DFT results

Pd2Tl3 [P-3m1] by MACE-MPA-0 (machine-learned potential) => C$_{44}$ 12.92 GPa, VRH Poisson's ratio 0.397, polycrystalline longitudinal sound velocity 2.439 km s⁻¹, polycrystalline transverse sound velocity 1.010 km s⁻¹, θ$_D$^el 119.2 K
Ge$_2$AlTaO$_6$ [Pmm2] by DFT (PBEsol) (remark: doubtful) => reciprocal of the direction-averaged inverse hole effective mass 0.695 m0